splitting of Si(OH)₃-OAs(OH)₂ (model cluster for arsenic-doped oxide) at its Si–O bond with HF as the etchant in aqueous medium, microsolvated by 3 extra waters, 1 mol/L etchant, associative route; r²SCAN-D4/SMD//B3LYP-D4 (remark: this method missed its lab check); activation free energy at 25 °C (largest rise from the reactants or any earlier minimum) 40.7 kJ/mol; log10(k_Eyring/s⁻¹) per bond at 25 °C with 1 mol/L etchant 5.7
Ni3Sn-type Ni₃Zr, r2SCAN lattice parameters and atomic positions; DFT-r2SCAN; Fermi velocity averaged over the Fermi surface 3.78 ×10⁵ m/s
Al-terminated Al₃Ta(110) with an adlayer of C₂H₅, 1.4 nm² surface supercell; r²SCAN+rVV10//rev-vdW-DF2 (remark: not checked against measurements; the surface itself rearranges; at best metastable in rev-vdW-DF2; may be far too high, as forms that rebuild the surface were set aside); E_f per adsorbate at 9.3 nm⁻² (average, referenced to CH₄(g) and H₂(g)) 2.01 eV
amorphous Ga2O3, Ga atom (bonded to 5 O; to 4 O without the defect; 2.90 Å from the defect) at an O vacancy (charge +2; the missing O was bonded to 3 Ga; nearest metals Ga at 1.9 Å, Ga at 2.0 Å, Ga at 2.1 Å, Ga at 2.7 Å and Ga at 2.9 Å); HSE06 on r²SCAN geometries (remark: such values missed their lab check; a learned potential made the glass); C_Q(⁷¹Ga) -14.6 MHz
gas-phase reaction AlCl2(NHMe) → AlHCl2 + HN=CH2; ωB97M-V//PBE0-D3(BJ) (remark: not checked against measurements); reaction enthalpy at 298 K 197.6 kJ/mol; reaction Gibbs free energy at 298 K and 1 bar 151 kJ/mol; reaction Gibbs free energy at 500 K and 1 bar 119 kJ/mol; reaction Gibbs free energy at 700 K and 1 bar 88 kJ/mol
polar orthorhombic ZrO₂ (space group 29) with cation-site Ca at 3.12% and compensating O vacancies on 1.56% of the O sublattice, (111) film, equibiaxial strain +2%, one SQS realization, cell contents Zr₃₁CaO₆₃; DFT-r2SCAN (remark: not checked against measurements); lattice constant a 5.334 angstrom; unit-cell dimension along the b axis 5.118 angstrom; lattice constant c 5.146 angstrom
SiMe3(NEt2) adsorbed on amorphous HfO2 with 6.7 OH per nm², molecularly adsorbed at 0.84 per nm²; RPBE-D3//r²SCAN+rVV10 (remark: not checked against measurements; one small patch, and a learned potential made the glass); adsorption energy E_ads (negative = exothermic) -1.14 eV
a-InGaZnO_x (In:Ga:Zn = 2:1:3); DFT-r2SCAN (remark: a learned potential made the glass); ⟨CN⟩ of O 3.71
ordered In₀.₇₅Al₀.₂₅As (P-43m), Taᵢ, chemically ordered alloy; r²SCAN+rVV10 with HSE06 band edges (remark: a lower state may be missing; spin-orbit coupling matters here, and is left out; less sure for a partly filled d or f shell; a charge may not be stable); (3+/2+) charge transition level above the VBM 0.58 eV; (3+/2+) charge transition level below the CBM 0.46 eV; (2+/+) charge transition level above the VBM 0.71 eV; (2+/+) charge transition level below the CBM 0.32 eV
wz-CoO(0001) with 5.7 bridging OH nm⁻², as a model of the native oxide on cobalt, reaction Ru(EtCp)2 → C14H17Ru* + H* (by C-H scission, and then H2O leaves to the gas; Ru(EtCp)2 = bis(ethylcyclopentadienyl)ruthenium) at a full inhibitor layer of acetylacetone (enol) (bound by Hacac + OH* → C5H7O2* + H2O; 2.8 per nm²), less one molecule per cell,, 1.40 nm² surface unit cell; r²SCAN+rVV10 (remark: an unconfirmed saddle); d_TS(H–O), reacting atoms 1.22 angstrom; d_TS(C–Co), reacting atoms 2.26 angstrom; d_TS(C–H), reacting atoms 1.42 angstrom; d_TS(O–Co), reacting atoms 2.97 angstrom
amorphous InGaZnO4 (cooled at 3 K/ps), O atom (bonded to 2 In and 2 Zn at 1.98 to 2.16 Å), defect-free, quenched sample 8; DFT-r2SCAN (remark: such values missed their lab check; a learned potential made the glass); ¹⁷O quadrupole coupling constant (C_Q) -2.55 MHz; quadrupolar asymmetry parameter η_Q 0.37
bare Pt(111), one impact of a neutral 6.8 eV Xe atom, incident at 30° from the normal, on a line that passes 1.38 Å from Pt at the top and 1.69 Å from Pt at the top, slab at 0 K; r²SCAN molecular dynamics (remark: not checked against measurements; one trajectory, not a mean); residual broken-bond count in the slab 0.00
dissociation of adsorbed Ta(NH)Br₄ to adsorbed TaBr₄ and NH on N-terminated ε-TaN(10-11); rev-vdW-DF2 (remark: this method puts whole depositions too far uphill); reaction energy at infinite separation of the adsorbed species -0.56 eV
aqueous Ga–P oxidation reaction between Br₂ and the GaCl₂(H₂O)–PH₂ molecular cluster model of GaP, with 3 extra water molecules treated explicitly, 1 mol L⁻¹ etchant, oxidation via a multistep mechanism; ωB97M-V/C-PCM//B3LYP-D4 (remark: this method missed its lab check; the metal has fewer neighbors than in many solids, so may react far more easily than its film; the metal may hold too few waters; ωB97M-V's barriers on metals are below measured ones); activation free energy at 25 °C (largest rise from the reactants or any earlier minimum) 32.6 kJ/mol; log10(k_Eyring/s⁻¹) per bond at 25 °C with 1 mol/L etchant 7.1
amorphous TiO₂ with 4.1×10¹⁴ OH/cm², H2O adsorbed on a full inhibitor layer of acetic acid (bound by AcOH + OH* → C2H3O2* + H2O; 4.1 per nm²), 1.46 nm² surface unit cell; transition-state theory on optB88-vdW//r²SCAN+rVV10 (remark: r2SCAN+rVV10 missed its lab check on layers' densities and losses; includes a rearrangement of the surface; one patch of a glass that a learned potential made); Arrhenius activation energy for molecular desorption (250 °C) 0.63 eV; log10(k_des/s⁻¹) for molecular desorption at 150 °C 9.9; log10(k_des/s⁻¹) for molecular desorption at 250 °C 11.3; log10(k_des/s⁻¹) for molecular desorption at 350 °C 12.3; log10(k_des/s⁻¹) for molecular desorption at 450 °C 12.9
gas-phase dissociative electron attachment e⁻ + Rh(MeCp) → Rh⁻ + MeCp; CCSD(T)//ωB97X-D3(BJ) (remark: not checked against measurements; an atom's spin-orbit lowering may be too small); thermodynamic threshold energy at 0 K 2.11 eV
polar orthorhombic (Pca21) ZrO₂ with Gd on 6.25% of the cation sites and Ta on 6.25% of the cation sites, relaxed lattice parameters and positions (zero stress), one Zr₂₈Gd₂Ta₂O₆₄ SQS, no configurational averaging; DFT-PBEsol (remark: not checked against measurements); Hill average of the bulk modulus, K_H 203 GPa; G_H 100 GPa
Rh₂BaGe₂ (I4/mmm), r2SCAN lattice parameters and atomic positions; DFT-PBEsol; G/A (ballistic) across (001) 0.278 ×10¹⁵ S/m²; G/A (ballistic) across (100) 0.210 ×10¹⁵ S/m²; G/A (ballistic) across (110) 0.215 ×10¹⁵ S/m²; G/A (ballistic) across (101) 0.235 ×10¹⁵ S/m²; G/A (ballistic) across (111) 0.225 ×10¹⁵ S/m²
solid Sn(iPr-amd)2, Pbca molecular crystal, 8 f.u. per primitive cell; rev-vdW-DF2; mass per unit volume 1.391 g cm⁻³; shortest unit-cell edge 12.505 angstrom; length of the second-longest crystallographic axis 14.953 angstrom; largest of the lattice parameters a, b and c 20.484 angstrom; lowest optical phonon frequency at Γ 22 cm⁻¹
tetragonal (P42/nmc) Hf0.25Zr0.75O2 with uncompensated vacancies on 1.56% of the O sites, stress-free, one quasi-random Zr24Hf8O63 cell; DFT (LDA) (remark: the same calculation in r2SCAN+rVV10 missed its lab check); energy above the polar orthorhombic phase (Pca2_1) 22.7 meV per formula unit
tungsten(VI) oxide (P2₁/c), Cuᵢ; DFT-r2SCAN; net atomic charge of Cu from Bader analysis, defect charge state +3 1.34 e; net atomic charge of Cu from Bader analysis, defect charge state +2 1.24 e; net atomic charge of Cu from Bader analysis, defect charge state +1 0.90 e
solid Ir2(C14H18)(CO)4 (C14H18 has SMILES CC1=C(C)C2=C(C)C(C)=C(C)C2=C1C), molecular crystal, space group P21/c, 4 formula units per primitive cell; rev-vdW-DF2; mass per unit volume 2.516 g cm⁻³; unit cell dimension along the unique axis 10.808 angstrom
hexagonal close-packed ruthenium, Al(Ru); DFT-r2SCAN (remark: the same calculation in PBEsol missed its lab check); defect relaxation volume 0.6 Å3; rate of change of formation energy with (001) in-plane biaxial tensile strain 16 meV/%; ∂E_form/∂ε for [100] uniaxial loading with free lateral relaxation, tensile strain positive 6 meV/%
a-In–Ga–Zn–O with cation ratio In:Ga:Zn = 2:1:2, O atom (bonded to 2 In and 2 Zn; 3.17 Å from the defect) at an O vacancy holding one H (charge +1; as H on metal; the missing O was bonded to 1 In, 1 Ga and 1 Zn; nearest metals Ga at 1.6 Å, Zn at 2.0 Å, In at 2.4 Å, Zn at 3.5 Å and Zn at 3.7 Å); LAK on r²SCAN geometries (remark: such values missed their lab check; a learned potential made the glass; the sign means little, as η is near 1); ¹⁷O quadrupole coupling constant (C_Q) -1.76 MHz